DFT results

formula	functional	remark	result
SnO(001) on a CuInS₂(110) substrate	r2SCAN+rVV10	-	work of separation (WoS) 0.481 J/m2; shortest interatomic distance across the interface 2.63 Å; interface dipole Δ -1.02 eV
RuSb₂(010) on a CaF₂(111) substrate	r2SCAN+rVV10	-	work of separation (WoS) 0.269 J/m2; shortest interatomic distance across the interface 3.25 Å; interface dipole Δ 0.0446 eV
NbB₂(10-11) on a WSe₂(0001) substrate	r2SCAN+rVV10	this method failed a lab check: work of separation	work of separation (WoS) 0.651 J/m2
K₂HgO₂(110) on a TiO₂(101) [P4₂/mnm] substrate, lattice match 2	r2SCAN+rVV10	-	work of separation (WoS) 1.11 J/m2; shortest interatomic distance across the interface 1.90 Å; interface dipole Δ -2.45 eV
Cu₂ZnSnSe₄(001) on a tetragonal PbTiO₃(100) substrate, lattice match 2	r2SCAN+rVV10	-	work of separation (WoS) 1.12 J/m2; shortest interatomic distance across the interface 2.12 Å; interface dipole Δ 1.22 eV
Al(100) on a TaB₂(10-11) substrate	r2SCAN+rVV10	-	work of separation (WoS) 2.40 J/m2; shortest interatomic distance across the interface 2.16 Å; interfacial contact potential -0.00972 eV
P212121 KAs(001) on I4/mcm CsN3(101)	r2SCAN+rVV10	-	work of separation (WoS) 0.307 J/m2; shortest interatomic distance across the interface 2.71 Å; interface dipole Δ 0.442 eV
NaF(100) on an AgSbF₆(100) substrate	r2SCAN+rVV10	-	work of separation (WoS) 0.411 J/m2; shortest interatomic distance across the interface 2.30 Å; interface dipole Δ -0.371 eV
Zr(0001) on a WS₂(0001) substrate	r2SCAN+rVV10	this method failed a lab check: work of separation	work of separation (WoS) 2.15 J/m2
C2/m SrBi2O4(100) on Pnma GdAlO3(001)	r2SCAN+rVV10	-	work of separation (WoS) 0.591 J/m2; shortest interatomic distance across the interface 2.34 Å; interface dipole Δ -1.25 eV
interface between Cu(001) and LiF(001)	r2SCAN+rVV10	this method failed a lab check: a work of adhesion's change between two substrates	interfacial cleavage energy 0.390 J/m2; work of adhesion (limited to the metal's work of cohesion) 0.387 J/m2; angle of contact 144 °
Ag(111) on a SrH₂(100) substrate, lattice match 2	r2SCAN+rVV10	this method failed a lab check: work of separation	work of separation (WoS) 0.970 J/m2